{"formula": "MoP", "sg": "P-6m2", "case": "Be on Mo's site, rich limits set by the pure elements or spontaneous vacancies, ignoring other compounds", "xc": "PBEsol on r2SCAN geometries", "remark": "not checked against measurements", "solution energy of Be under Mo-rich conditions, relative to bulk Be [eV]": 2.78, "solution energy of Be under P-rich conditions, relative to bulk Be [eV]": 1.26}
{"formula": "antipolar orthorhombic (Pbca) Hf0.5Zr0.5O2 with Zn on 3.12% of the cation sites and compensating vacancies on 1.56% of the O sites", "case": "clamped to the polar phase's (111) plane at 0% biaxial strain, in its own lowest orientation, one quasi-random Zr16Hf15ZnO63 cell", "xc": "r2SCAN meta-GGA", "remark": "not checked against measurements", "shortest lattice parameter of the pseudocubic cell [Å]": 5.037, "median of the three pseudocubic lattice parameters [Å]": 5.091, "maximum pseudocubic lattice parameter [Å]": 5.258}
{"formula": "Zn2SiO4 with an amorphous structure", "case": "reaction Zn-O + HF → Zn-F + H-O of one molecule with one Zn-O bond, at one 2.04 Å Zn–O bond chosen for a low-energy transition state, attacked Zn bonded to 5 O, leaving O bonded to 1 Si and 2 Zn at 104° and 125° to that bond, in the product", "xc": "r2SCAN+rVV10", "remark": "a learned potential made the glass; other bonds change too; the molecule falls apart with no barrier", "Zn(attacked)–O(leaving) distance [Å]": 2.60, "distance between the attacked Zn and the F of the molecule [Å]": 2.04, "F–H distance (F from the molecule, H the transferred atom) [Å]": 1.57, "O(leaving)–H(transferred) distance [Å]": 1.00}
{"formula": "a-In–Ga–Zn–O with cation ratio In:Ga:Zn = 2:2:1", "case": "O atom (of a hydroxyl; neighbours Zn at 1.99 Å (which has 4 O), In at 2.12 Å (6 O), In at 2.55 Å (6 O); H at 0.985 Å; 0.98 Å from the defect) at interstitial H (charge +1; as a hydroxyl; nearest metals Zn at 2.5 Å, Zn at 2.7 Å, Ga at 2.8 Å, In at 2.8 Å and In at 2.9 Å), spectral broadening 1 eV, measured ZnO peak used as the energy calibration standard", "xc": "LAK with a full core hole on r2SCAN geometries", "remark": "such values missed their lab check; a learned potential made the glass", "O K-edge XANES onset energy at σ = 0.25 Mb [eV]": 533.45, "spectral centroid Ec of the oxygen K-edge absorption in the range 528 to 548 eV [eV]": 539.30, "position of the only O K-edge absorption peak [eV]": 538.5}